DFT results

Within HSE06, Zr$_2$RhP (space group Amm2, #38) is found to have a calculated bandgap energy of 0.0 eV. Within LC-ωPBE, ordered InP$_{0.75}$Sb$_{0.25}$ (space group R3m, #160) is found to have a calculated bandgap energy of 4.1 eV.